Computed values

β-Si3N4 (P63/m), Al on Si's site next to Mg on Si's site, in its lowest form at each charge by r2SCAN meta-GGA (remark: the pair may not be bound; the supercell may bias an open shell's anisotropy; not checked against measurements) → slope of the formation energy with tensile biaxial strain in the (001) plane (charge -2, Fermi level at the valence band top) -351 meV/%, slope of the formation energy with tensile strain under uniaxial stress along [100] (charge -2, Fermi level at the valence band top, minimum over orientations) -156 meV/%, slope of the formation energy with tensile strain under uniaxial stress along [100] (charge -2, Fermi level at the valence band top, maximum over orientations) -51 meV/%
alpha-alumina, La_Al-Oᵢ, lowest-energy configuration for each charge state by r2SCAN meta-GGA (remark: the supercell may bias an open shell's anisotropy; not checked against measurements) → slope of the formation energy with tensile biaxial strain in the (001) plane (charge +1, Fermi level at the valence band top) -762 meV/%, slope of the formation energy with tensile strain under uniaxial stress along [100] (charge +1, Fermi level at the valence band top, minimum over orientations) -309 meV/%, slope of the formation energy with tensile strain under uniaxial stress along [100] (charge +1, Fermi level at the valence band top, maximum over orientations) -210 meV/%